Computed values

[PBEsol ΔSCF on r2SCAN+rVV10 geometries] β-Si3N4(0001) with 6.0 NH2 and 6.0 NH per nm², surface N atom (bonded to H and Si, and to Si of the adsorbate; donating an H bond to N; level with the adsorbate-free surface's top heavy atom) beside the adsorbed product of the step N-H* + SiHCl3 → N-SiHCl2* + HCl, coverage 0.67 per nm² (remark: its lab check passed, but had no case like this; the product may have lower forms): N 1s BE (vs. E_vac of the adsorbate-free surface, one-point calibration to experiment) = 401.74 eV, N 1s BE shift from the substrate signal = 1.19 eV